[HSE06] beta-Ga2O3, S at the O position, charge +3, spin 1/2, on the O site with 3 Ga at a mean 1.91 Å, about C1 symmetry, nucleus: O with 3 Ga at 1.86 to 1.98 Å, 2.7 Å from the atom with the most spin (remark: this charge is never the stable one): smallest-magnitude principal value of the ¹⁷O hyperfine tensor = -4.94 MHz, principal component of A(¹⁷O) with the second-largest magnitude = -5.05 MHz, oxygen-17 hyperfine interaction tensor eigenvalue farthest from zero = -41.0 MHz, core contribution to the ¹⁷O Fermi contact term = 9.89 MHz
[HSE06] alpha-Al2O3 (R-3c), Ir on Al's site, charge +3, spin 3/2, about C3 symmetry, nucleus: O with 3 Al at 1.92 to 2.15 Å and 1 Ir at 1.94 Å, 1.94 Å from the atom with the most spin, mean of 3 alike: smallest-magnitude principal value of the ¹⁷O hyperfine tensor = -1.80 MHz, principal component of A(¹⁷O) with the second-largest magnitude = 4.52 MHz, oxygen-17 hyperfine interaction tensor eigenvalue farthest from zero = -9.94 MHz, core contribution to the ¹⁷O Fermi contact term = 4.22 MHz
[HSE06] HfO2 (Pca21), Al on Hf's site next to N on O's site, charge -1, spin 1/2, on the O site with 3 Hf at a mean 2.10 Å, about C1 symmetry, nucleus: O with 4 Hf at 2.12 to 2.27 Å, 2.91 Å from the atom with the most spin (remark: the electron may be partly the host's own): smallest-magnitude principal value of the ¹⁷O hyperfine tensor = -2.83 MHz, principal component of A(¹⁷O) with the second-largest magnitude = -2.86 MHz, oxygen-17 hyperfine interaction tensor eigenvalue farthest from zero = -12.1 MHz, core contribution to the ¹⁷O Fermi contact term = 2.29 MHz
[HSE06] HfSiO4 (I4_1/amd), F at the O position neighboring P at the Si position, charge +1, spin 1/2, about Cs symmetry, nucleus: O with 1 Si at 1.64 Å and 2 Hf at 2.13 to 2.28 Å, 2.78 Å from the atom with the most spin, mean of 2 alike (remark: this charge is never the stable one): smallest-magnitude principal value of the ¹⁷O hyperfine tensor = -13.8 MHz, principal component of A(¹⁷O) with the second-largest magnitude = -14.0 MHz, oxygen-17 hyperfine interaction tensor eigenvalue farthest from zero = -38.5 MHz, core contribution to the ¹⁷O Fermi contact term = 6.33 MHz
[HSE06] ordered Hf0.5Zr0.5O2 (Pc), Ta at the Hf position neighboring an interstitial H atom, polar orthorhombic phase, Hf and Zr in alternate (001) planes, charge -1, spin 1/2, about C1 symmetry, nucleus: O with 1 Ta at 2.12 Å, 2 Zr at 2.19 to 2.23 Å and 1 Hf at 2.26 Å, 2.12 Å from the atom with the most spin: smallest-magnitude principal value of the ¹⁷O hyperfine tensor = 4.43 MHz, principal component of A(¹⁷O) with the second-largest magnitude = 5.97 MHz, oxygen-17 hyperfine interaction tensor eigenvalue farthest from zero = -8.26 MHz, core contribution to the ¹⁷O Fermi contact term = 1.96 MHz
[HSE06] alpha-quartz GeO2, Al at the Ge position neighboring the O vacancy, charge 0, spin 1/2, about C1 symmetry, nucleus: O with 2 Ge at 1.73 to 1.77 Å, 1.77 Å from the atom with the most spin: smallest-magnitude principal value of the ¹⁷O hyperfine tensor = -91.0 MHz, principal component of A(¹⁷O) with the second-largest magnitude = -91.6 MHz, oxygen-17 hyperfine interaction tensor eigenvalue farthest from zero = -129 MHz, core contribution to the ¹⁷O Fermi contact term = 7.93 MHz
[HSE06] A-type La2O3, Cu at the La position, charge -1, spin 1/2, about Cs symmetry, nucleus: O with 1 Cu at 1.93 Å and 3 La at 2.37 to 2.49 Å, 1.93 Å from the atom with the most spin, mean of 2 alike: smallest-magnitude principal value of the ¹⁷O hyperfine tensor = -20.0 MHz, principal component of A(¹⁷O) with the second-largest magnitude = -20.2 MHz, oxygen-17 hyperfine interaction tensor eigenvalue farthest from zero = -54.8 MHz, core contribution to the ¹⁷O Fermi contact term = 8.99 MHz
[HSE06] wurtzite ZnO (P63mc), S on O's site next to a vacancy of Zn, charge +1, spin 1/2, about C1 symmetry, nucleus: O with 3 Zn at 1.94 to 1.96 Å, 2.44 Å from the atom with the most spin: smallest-magnitude principal value of the ¹⁷O hyperfine tensor = -60.9 MHz, principal component of A(¹⁷O) with the second-largest magnitude = -60.9 MHz, oxygen-17 hyperfine interaction tensor eigenvalue farthest from zero = -197 MHz, core contribution to the ¹⁷O Fermi contact term = 38.9 MHz
[HSE06] Si2N2O (Cmc2_1), C at the N position neighboring an O antisite on the N site, charge +1, spin 1/2, about C1 symmetry, nucleus: O with 2 Si at 1.61 to 1.63 Å, 2.76 Å from the atom with the most spin: smallest-magnitude principal value of the ¹⁷O hyperfine tensor = -14.6 MHz, principal component of A(¹⁷O) with the second-largest magnitude = -14.7 MHz, oxygen-17 hyperfine interaction tensor eigenvalue farthest from zero = -24.5 MHz, core contribution to the ¹⁷O Fermi contact term = 2.20 MHz
[HSE06] MgO (Fm-3m), Na at the Mg position, charge 0, spin 1/2, about Cs symmetry, nucleus: O with 5 Mg at 2.02 to 2.12 Å and 1 Na at 2.21 Å, 3.09 Å from the atom with the most spin (remark: HSE06, which gave the structure, may spread the hole too far; its structure isn't quite that of the measured centre): smallest-magnitude principal value of the ¹⁷O hyperfine tensor = 5.21 MHz, principal component of A(¹⁷O) with the second-largest magnitude = 5.28 MHz, oxygen-17 hyperfine interaction tensor eigenvalue farthest from zero = -20.2 MHz, core contribution to the ¹⁷O Fermi contact term = 7.10 MHz
[HSE06] zircon-type ZrSiO4, F at the O position neighboring F at the O position, charge +1, spin 1/2, about C2 symmetry, nucleus: O with 1 Si at 1.63 Å and 2 Zr at 2.16 to 2.24 Å, 2.24 Å from the atom with the most spin, mean of 2 alike (remark: this charge is never the stable one): smallest-magnitude principal value of the ¹⁷O hyperfine tensor = 0.10 MHz, principal component of A(¹⁷O) with the second-largest magnitude = 2.07 MHz, oxygen-17 hyperfine interaction tensor eigenvalue farthest from zero = 2.22 MHz, core contribution to the ¹⁷O Fermi contact term = -0.07 MHz
[HSE06] monoclinic ZrO2, Pd at the Zr position, charge +1, spin 1/2, about C1 symmetry, nucleus: O with 1 Pd at 2.00 Å and 2 Zr at 2.36 to 2.39 Å, with the most spin (remark: a lower, rearranged state exists): smallest-magnitude principal value of the ¹⁷O hyperfine tensor = 65.4 MHz, principal component of A(¹⁷O) with the second-largest magnitude = 76.7 MHz, oxygen-17 hyperfine interaction tensor eigenvalue farthest from zero = -311 MHz, core contribution to the ¹⁷O Fermi contact term = 113 MHz